First-principles data

EAM (force field) run on Ti2Co3NiAl10 (Amm2), +1.6% uniaxial strain along [010] finished: E(ε) − E(0) = 1.165 meV atom⁻¹, uniaxial normal stress (compression negative) = 1.479 GPa
r2SCAN+rVV10 run on LaFe4Al8 (I4/mmm, No. 139), under biaxial strain of -2.25% in the (001) plane (remark: doubtful) finished: E(ε) − E(0) = 13.89 meV atom⁻¹, average in-plane normal stress (+ tensile, − compressive) = -6.713 GPa
GGA-PBEsol run on magnesium iron hydride (Fm-3m, No. 225), strained +4.5% in shear between [110] and [001] finished: E(ε) − E(0) = 2.868 meV atom⁻¹, shear component of the stress tensor = 2.882 GPa
PET-OMat-S (machine-learned potential) run on BiNbO4 (P-1), +0.5% biaxial strain in the (010) plane finished: E(ε) − E(0) = 0.304 meV atom⁻¹, average in-plane normal stress (+ tensile, − compressive) = 0.713 GPa